| Crystal | Symmetry | Theory | Remark | E_mix (ref. ScSb2S4Br and ScSb2Se4Br, both C2/m) [meV atom⁻¹] |
|---|---|---|---|---|
| ScSb2Se3SBr | Cm, #8 | HSE | doubtful: it includes the strain energy of another functional's geometry | -5.592 |